Relaxed structures from a DFT study of Pt(MeCp)Me3 adsorbed on bare hexagonal La2O3(0001)

They can include metastable forms and reference structures, such as a clean host or a free molecule. Learned potentials proposed many of the starting structures, and made any amorphous part.

A slab (C9H16La36O54Pt), relaxed in r2SCAN+rVV10 with the first 45 atoms held:
116
Lattice="11.7859 0 0 -5.893 10.2069 0 0 0 31" pbc="T T F"
O 1.963 1.134 5
O 5.891 1.134 5
O 9.82 1.134 5
O -0.001 4.536 5
O 3.927 4.536 5
O 7.856 4.536 5
O -1.966 7.938 5
O 1.963 7.938 5
O 5.891 7.938 5
La -0.001 2.267 5.603
La 3.928 2.267 5.603
La 7.856 2.267 5.603
La -1.965 5.67 5.603
La 1.963 5.67 5.603
La 5.892 5.67 5.603
La -3.93 9.072 5.603
La -0.001 9.072 5.603
La 3.928 9.072 5.603
O 3.926 0 7.106
O 7.855 0 7.106
O 11.784 0 7.106
O 1.962 3.402 7.106
O 5.891 3.402 7.106
O 9.819 3.402 7.106
O -0.002 6.805 7.106
O 3.926 6.805 7.106
O 7.855 6.805 7.106
La 1.96 1.131 8.585
La 5.888 1.131 8.585
La 9.817 1.131 8.585
La -0.005 4.533 8.585
La 3.924 4.533 8.585
La 7.853 4.533 8.585
La -1.969 7.936 8.585
La 1.96 7.936 8.585
La 5.888 7.936 8.585
O -0.004 2.265 9.241
O 3.924 2.265 9.241
O 7.853 2.265 9.241
O -1.968 5.668 9.241
O 1.96 5.668 9.241
O 5.889 5.668 9.241
O -3.933 9.07 9.241
O -0.004 9.07 9.241
O 3.924 9.07 9.241
O 5.919 1.148 10.988
O 9.787 1.148 10.988
O 0.012 4.542 11.035
O 3.908 4.543 11.034
O 7.853 4.497 10.987
O 1.96 7.919 11.03
O 1.96 1.103 11.081
O -1.992 7.948 11.078
O 5.911 7.948 11.078
La -0.032 2.256 11.678
La 3.952 2.256 11.678
La 7.853 2.265 11.68
La -1.99 5.648 11.681
La 5.91 5.648 11.681
La 1.96 5.671 11.679
La 0.002 9.096 11.68
La 3.918 9.096 11.68
La -3.933 9.066 11.751
O 4.138 0.121 13.128
O 11.568 0.12 13.129
O 7.853 6.544 13.122
O -1.931 3.418 13.175
O 1.961 3.354 13.219
O 5.851 3.417 13.174
O -0.036 6.83 13.215
O 3.956 6.831 13.215
O 1.96 10.163 13.177
La 1.96 1.204 14.614
La -1.894 7.899 14.631
La 5.813 7.9 14.63
O -3.933 9.057 14.618
La 5.877 1.124 14.686
La 9.829 1.124 14.686
La -0.008 4.523 14.687
La 3.928 4.523 14.687
La 7.854 4.553 14.685
La 1.96 7.946 14.693
O 7.853 2.272 15.243
O -1.947 5.673 15.342
O 1.96 5.666 15.268
O 5.867 5.673 15.341
O 0.01 2.265 15.351
O 3.911 2.265 15.352
O -0.003 9.061 15.353
O 3.923 9.061 15.354
H 3.318 0.645 17.451
H 0.624 0.656 17.455
H 6.969 5.871 17.55
H -3.038 5.868 17.604
C -4.634 9.992 17.563
C -3.216 9.986 17.56
C -2.779 8.627 17.72
C 6.706 8.636 17.724
C -3.933 7.793 17.819
H -1.75 8.296 17.771
H 5.674 8.312 17.779
C 7.846 6.313 18.03
H 7.811 6.062 19.093
Pt -3.925 9.337 19.667
H 3.508 1.101 20.398
H 5.476 9.999 20.48
H 0.683 1.188 20.639
C 0.573 0.116 20.804
C 3.359 0.105 20.818
H -1.598 9.753 20.786
H -3.069 7.259 20.97
H 6.936 7.361 21.095
C -3.916 7.924 21.153
H 3.03 0.198 21.852
H -5.202 10.109 21.866
H -3.82 8.354 22.149

A slab (C9H16La36O54Pt), relaxed in r2SCAN+rVV10 with the first 45 atoms held:
116
Lattice="11.7859 0 0 -5.893 10.2069 0 0 0 31" pbc="T T F"
O 1.963 1.134 5
O 5.891 1.134 5
O 9.82 1.134 5
O -0.001 4.536 5
O 3.927 4.536 5
O 7.856 4.536 5
O -1.966 7.938 5
O 1.963 7.938 5
O 5.891 7.938 5
La -0.001 2.267 5.603
La 3.928 2.267 5.603
La 7.856 2.267 5.603
La -1.965 5.67 5.603
La 1.963 5.67 5.603
La 5.892 5.67 5.603
La -3.93 9.072 5.603
La -0.001 9.072 5.603
La 3.928 9.072 5.603
O 3.926 0 7.106
O 7.855 0 7.106
O 11.784 0 7.106
O 1.962 3.402 7.106
O 5.891 3.402 7.106
O 9.819 3.402 7.106
O -0.002 6.805 7.106
O 3.926 6.805 7.106
O 7.855 6.805 7.106
La 1.96 1.131 8.585
La 5.888 1.131 8.585
La 9.817 1.131 8.585
La -0.005 4.533 8.585
La 3.924 4.533 8.585
La 7.853 4.533 8.585
La -1.969 7.936 8.585
La 1.96 7.936 8.585
La 5.888 7.936 8.585
O -0.004 2.265 9.241
O 3.924 2.265 9.241
O 7.853 2.265 9.241
O -1.968 5.668 9.241
O 1.96 5.668 9.241
O 5.889 5.668 9.241
O -3.933 9.07 9.241
O -0.004 9.07 9.241
O 3.924 9.07 9.241
O 9.817 1.115 11.03
O -0.034 4.551 10.988
O 7.883 4.551 10.988
O -1.969 7.9 10.987
O 1.977 7.946 11.035
O 5.872 7.945 11.034
O 1.983 1.144 11.078
O 5.865 1.144 11.078
O 3.925 4.506 11.081
La -0.01 2.292 11.68
La 7.859 2.292 11.68
La -1.968 5.668 11.68
La 1.932 5.659 11.678
La 5.917 5.659 11.678
La -3.912 9.051 11.681
La -0.026 9.051 11.681
La 3.924 9.073 11.68
La 3.924 2.262 11.751
O 1.747 3.523 13.128
O 6.102 3.522 13.129
O -1.969 9.948 13.122
O 0.028 0.027 13.215
O 7.821 0.028 13.215
O 9.817 3.358 13.177
O 0.033 6.821 13.174
O 3.924 6.758 13.218
O 7.816 6.822 13.175
La 1.885 1.096 14.632
La 5.964 1.097 14.631
O 3.925 2.254 14.62
La 3.924 4.607 14.613
La 9.818 1.143 14.693
La 0.007 4.528 14.685
La 7.842 4.528 14.685
La 1.956 7.927 14.687
La 5.893 7.927 14.687
La -1.969 7.956 14.685
O -1.968 5.675 15.242
O 5.875 5.67 15.35
O -3.954 9.077 15.343
O 0.017 9.077 15.341
O 3.924 9.07 15.267
O -0.006 2.258 15.353
O 7.855 2.258 15.354
O 1.973 5.67 15.351
H 2.574 4.08 17.45
H 5.268 4.088 17.45
C 3.215 3.214 17.561
C 4.632 3.218 17.561
H -2.862 9.303 17.613
H -1.085 9.303 17.55
C 2.776 1.855 17.724
C 5.077 1.862 17.725
C 3.929 1.02 17.822
H 1.746 1.526 17.776
H 6.109 1.538 17.778
C -1.958 9.747 18.035
H -1.919 9.497 19.098
Pt 3.927 2.567 19.668
H 2.386 4.539 20.397
H 6.313 3.231 20.472
H 5.215 4.628 20.631
H 1.602 2.985 20.794
C 2.538 3.545 20.82
C 5.324 3.556 20.799
H 3.075 0.491 20.976
H 4.856 0.597 21.099
C 3.921 1.158 21.156
H 5.209 3.344 21.861
H 2.87 3.643 21.852
H 3.825 1.589 22.152

A slab (C9H16La36O54Pt), relaxed in r2SCAN+rVV10 with the first 45 atoms held:
116
Lattice="11.7859 0 0 -5.893 10.2069 0 0 0 31" pbc="T T F"
O 1.963 1.134 5
O 5.891 1.134 5
O 9.82 1.134 5
O -0.001 4.536 5
O 3.927 4.536 5
O 7.856 4.536 5
O -1.966 7.938 5
O 1.963 7.938 5
O 5.891 7.938 5
La -0.001 2.267 5.603
La 3.928 2.267 5.603
La 7.856 2.267 5.603
La -1.965 5.67 5.603
La 1.963 5.67 5.603
La 5.892 5.67 5.603
La -3.93 9.072 5.603
La -0.001 9.072 5.603
La 3.928 9.072 5.603
O 3.926 0 7.106
O 7.855 0 7.106
O 11.784 0 7.106
O 1.962 3.402 7.106
O 5.891 3.402 7.106
O 9.819 3.402 7.106
O -0.002 6.805 7.106
O 3.926 6.805 7.106
O 7.855 6.805 7.106
La 1.96 1.131 8.585
La 5.888 1.131 8.585
La 9.817 1.131 8.585
La -0.005 4.533 8.585
La 3.924 4.533 8.585
La 7.853 4.533 8.585
La -1.969 7.936 8.585
La 1.96 7.936 8.585
La 5.888 7.936 8.585
O -0.004 2.265 9.241
O 3.924 2.265 9.241
O 7.853 2.265 9.241
O -1.968 5.668 9.241
O 1.96 5.668 9.241
O 5.889 5.668 9.241
O -3.933 9.07 9.241
O -0.004 9.07 9.241
O 3.924 9.07 9.241
O 5.918 1.149 10.988
O 9.787 1.149 10.988
O 0.012 4.543 11.034
O 3.908 4.543 11.034
O 7.853 4.498 10.987
O 1.96 7.919 11.03
O 1.96 1.104 11.081
O -1.992 7.949 11.077
O 5.911 7.949 11.077
La -0.032 2.257 11.678
La 3.952 2.257 11.678
La 7.853 2.266 11.68
La -1.99 5.649 11.681
La 5.91 5.649 11.681
La 1.96 5.671 11.679
La 0.002 9.096 11.68
La 3.918 9.096 11.68
La -3.933 9.066 11.751
O 4.137 0.12 13.129
O 11.569 0.12 13.129
O 7.852 6.546 13.122
O -1.932 3.419 13.174
O 1.959 3.356 13.218
O 5.852 3.419 13.174
O -0.037 6.832 13.215
O 3.956 6.831 13.215
O 1.959 10.164 13.177
La 1.959 1.205 14.613
La -1.893 7.902 14.632
La 5.814 7.902 14.631
O -3.933 9.059 14.621
La 5.877 1.125 14.686
La 9.828 1.126 14.685
La -0.009 4.525 14.687
La 3.928 4.525 14.687
La 7.852 4.554 14.685
La 1.96 7.948 14.692
O 7.853 2.273 15.242
O 3.91 2.268 15.35
O -1.948 5.675 15.342
O 1.96 5.668 15.267
O 5.867 5.675 15.342
O 0.008 2.268 15.351
O -0.003 9.063 15.354
O 3.922 9.063 15.353
H 0.595 0.68 17.447
H 3.289 0.693 17.457
H -3.053 5.907 17.554
H 6.955 5.903 17.607
C -4.656 10.021 17.559
C -3.238 10.029 17.565
C -2.791 8.673 17.73
C 6.694 8.662 17.72
C -3.937 7.829 17.822
H 5.664 8.331 17.768
H -1.759 8.351 17.786
C 7.856 6.35 18.034
H 7.891 6.099 19.097
Pt -3.952 9.375 19.669
H 0.409 1.15 20.39
H -1.567 10.019 20.494
H 3.237 1.218 20.644
C 3.337 0.145 20.812
C 0.55 0.154 20.812
H 5.504 9.808 20.777
H 6.964 7.299 20.966
H -3.042 7.401 21.108
C -3.977 7.964 21.156
H 0.875 0.247 21.847
H -2.682 10.141 21.873
H -4.083 8.395 22.151

A slab (C9H16La36O54Pt), relaxed in r2SCAN+rVV10 with the first 45 atoms held:
116
Lattice="11.7859 0 0 -5.893 10.2069 0 0 0 31" pbc="T T F"
O 1.963 1.134 5
O 5.891 1.134 5
O 9.82 1.134 5
O -0.001 4.536 5
O 3.927 4.536 5
O 7.856 4.536 5
O -1.966 7.938 5
O 1.963 7.938 5
O 5.891 7.938 5
La -0.001 2.267 5.603
La 3.928 2.267 5.603
La 7.856 2.267 5.603
La -1.965 5.67 5.603
La 1.963 5.67 5.603
La 5.892 5.67 5.603
La -3.93 9.072 5.603
La -0.001 9.072 5.603
La 3.928 9.072 5.603
O 3.926 0 7.106
O 7.855 0 7.106
O 11.784 0 7.106
O 1.962 3.402 7.106
O 5.891 3.402 7.106
O 9.819 3.402 7.106
O -0.002 6.805 7.106
O 3.926 6.805 7.106
O 7.855 6.805 7.106
La 1.96 1.131 8.585
La 5.888 1.131 8.585
La 9.817 1.131 8.585
La -0.005 4.533 8.585
La 3.924 4.533 8.585
La 7.853 4.533 8.585
La -1.969 7.936 8.585
La 1.96 7.936 8.585
La 5.888 7.936 8.585
O -0.004 2.265 9.241
O 3.924 2.265 9.241
O 7.853 2.265 9.241
O -1.968 5.668 9.241
O 1.96 5.668 9.241
O 5.889 5.668 9.241
O -3.933 9.07 9.241
O -0.004 9.07 9.241
O 3.924 9.07 9.241
O 5.889 1.112 11.03
O 3.952 4.547 10.991
O 7.824 4.547 10.992
O -1.954 7.945 11.033
O 1.944 7.944 11.037
O 5.889 7.907 10.993
O 1.937 1.143 11.064
O 9.84 1.144 11.068
O -0.004 4.507 11.07
La -0.002 2.264 11.745
La 3.927 2.286 11.68
La 7.849 2.286 11.68
La -1.994 5.658 11.677
La 1.985 5.655 11.678
La 5.888 5.668 11.678
La -3.952 9.057 11.68
La -0.006 9.072 11.678
La 3.943 9.056 11.68
O 2.154 3.501 13.119
O 9.626 3.511 13.128
O 5.89 9.994 13.128
O 3.882 0.024 13.21
O 7.888 0.023 13.207
O 5.886 3.354 13.178
O -0.013 6.749 13.21
O -3.902 6.819 13.169
O 3.899 6.817 13.162
La 2.018 1.098 14.645
La 9.76 1.098 14.64
La -0.012 4.616 14.628
La 5.888 1.141 14.689
O -0.003 2.281 14.702
La 3.915 4.521 14.675
La 7.864 4.522 14.68
La -1.981 7.93 14.679
La 1.968 7.932 14.669
La 5.888 7.943 14.671
O 5.888 5.665 15.238
O 3.922 2.254 15.348
O 7.854 2.252 15.343
O -1.969 5.673 15.343
O 1.959 5.674 15.325
O -3.923 9.063 15.336
O -0.005 9.066 15.254
O 3.908 9.06 15.324
H 0.936 5.019 17.448
H 10.265 0.146 17.556
C 10.947 0.981 17.648
H -4.738 10.189 17.561
C 0.577 0.892 17.652
H -0.823 5.097 17.694
C 1.105 2.217 17.8
C -1.192 2.367 17.79
H 2.153 2.486 17.818
H 9.589 2.767 17.802
C 0.007 3.128 17.873
C 0.099 4.612 18.026
H 0.267 4.9 19.067
Pt -0.089 1.641 19.747
H 2.187 0.683 20.579
H 4 10.145 20.557
H -4.976 9.648 20.745
C 1.162 0.493 20.9
C 10.197 0.91 20.947
H 9.353 1.601 20.915
H -0.641 3.842 21.012
H 1.117 3.524 21.086
C 0.124 3.082 21.188
H 1.069 0.73 21.959
H 10.528 0.794 21.978
H 0.01 2.692 22.199
